Computed values

According to LDA on r²SCAN+rVV10 geometries, a slab model of the orthorhombic Pca21 ZrO2 (111) surface (free-standing, 3 cation layers) (polar c axis, OH⁻ groups added to the positive face and H⁺ ions to the negative face, 1 of each per 46 Å² surface cell) (remark: not checked against measurements; sensitive to the arrangement of H) has a vacuum level (VL) offset of the +P face with respect to the −P face of 0.33 eV.
According to r²SCAN on r²SCAN+rVV10 geometries, a slab model of the orthorhombic Pca21 Hf0.5Zr0.5O2 (011) surface (free-standing, 8 cation layers) ([001] polar axis, alternating Hf/Zr cation planes, OH⁻ adsorption on the positive face and H⁺ adsorption on the negative face, 3 of each per 75 Å² (1×2) cell) (remark: not checked against measurements; it may have no barrier to the lower form; sensitive to the arrangement of H; only metastable) has a vacuum level (VL) offset of the +P face with respect to the −P face of 0.07 eV.